DFT results

With LDA, we obtain for Fe<sub>3</sub>RuAl<sub>8</sub> [Immm, No. 71] a ΔE<sub>mix</sub> vs. I4/mmm RuAl<sub>2</sub> and I4/mmm FeAl<sub>2</sub> of 13.72 meV atom⁻¹.